MgTiAu4 [P4/mmm], (110) surface, 9.6 Å film / HSE06 hybrid DFT (remark: doubtful: it includes the strain energy of another functional's geometry) / surface energy γ: 1.10 J/m2
ZnPdLa<sub>2</sub> (1 1 0) [P2<sub>1</sub>/m, no. 11], 10.6 Å thin film / DFT (PBEsol) / electron work function: 3.83 eV